Calculated properties

Within DD-RSH-CAM with spin-orbit coupling, Ba2SrWO6 (C2/m) is found to have an offset of the lowest direct gap above the band gap calculated with DD-RSH-CAM of 0.12 eV.
Y3MnO7 (C222_1) was studied in r2SCAN, for one domain at 0 K, where its absolute c-axis piezoelectric strain coefficient d_33 equals 0.0 pC/N.